Calculated properties

## stepped Cu(100) with a single Cu adatom and a close-packed step having Ru at every second edge position
transition-state theory on r2SCAN+rVV10 with PBEsol's prefactor results
remark: this method missed its lab check on barriers; the added element's arrangement is assumed
step-edge diffusion hop rate per path along the lower side of the step at 25 °C: 2e+07 s⁻¹
step-edge diffusion hop rate per path along the lower side of the step at 100 °C: 2.3e+08 s⁻¹
step-edge diffusion hop rate per path along the lower side of the step at 250 °C: 3.7e+09 s⁻¹
step-edge diffusion hop rate per path along the lower side of the step at 400 °C: 1.7e+10 s⁻¹